First-principles data

Q: What does hybrid DFT (HSE06) give for the Mg–vacancy complex (Mg(Al)–Va(O)) in rhombohedral lanthanum aluminium oxide (global-minimum configuration found for each charge state) (remark: rough, as the host's stress is far from linear; the supercell may bias an open shell's anisotropy; it may have changed its form; not checked against measurements)?
A: The defect level E(0/-1) − Ev, (001) biaxial strain of -2% is 4.124 eV.